First-principles data

At the r²SCAN level, the Co-decorated Σ3(111)/[1-10] coherent twin GB in fcc-Rh (solute coverage 1.33 atoms/nm²) (remark: this method missed its lab check) shows a segregation energy from its most stable site in bulk Rh (negative if bound) (most stable site) of -0.06 eV.